Computed values

r2SCAN+rVV10 run on bare, unpassivated amorphous InGaZnO₄, surface Zn atom (bonded to 3 O; 3.0 Å below the surface's top heavy atom) (remark: one small patch, and a learned potential made the glass) finished: min. Zn-O bond distance = 1.89 Å, max. Zn-O bond distance = 1.96 Å